First-principles data

crystal & case & theory & remark & EA [eV] \\
\hline
Hf2PSeSCl & freestanding sheet & hybrid DFT (HSE06) & doubtful & 4.91 \\